hydroxylated wurtzite ZnO(0001), with 5.6 bridging OH per nm², after adsorbing 7.4 HCl per nm², 1.08 nm² cell by r2SCAN+rVV10 (remark: a rebuilt layer, which a real surface needn't reach; the polar slab has an unscreened field) → number of cleaved back bonds in the supercell 12
H/InP(110) with 12.2 H atoms nm⁻² adsorbed on the originally clean surface, 1.47 nm² surface cell by r2SCAN+rVV10 (remark: a rebuilt layer, which a real surface needn't reach) → number of cleaved back bonds in the supercell 3
S/NiAl(110) with 1.1 S atoms nm⁻² adsorbed on the originally clean surface, 0.92 nm² surface cell by r2SCAN+rVV10 → number of cleaved back bonds in the supercell 0.0
initially bare monoclinic HfO2(-111), after replacing 5.3 O per nm² by S, 1.31 nm² cell by r2SCAN+rVV10 → number of cleaved back bonds in the supercell 0.0